First-principles data

Q: What does r2SCAN give for monoclinic Na3Ce2CrS6 [C2/m]?
A: The mean Bader charge on sodium atoms is 0.86 e, the mean Bader charge on cerium atoms is 1.86 e, the mean Bader charge on chromium atoms is 1.44 e and the mean Bader charge on sulfur atoms is -1.29 e.

Q: What does r2SCAN give for tetragonal LaCoIrSn2 [P4/nmm]?
A: The mean Bader charge on lanthanum atoms is 1.57 e, the mean Bader charge on cobalt atoms is -0.56 e, the mean Bader charge on iridium atoms is -1.03 e and the mean Bader charge on tin atoms is 0.01 e.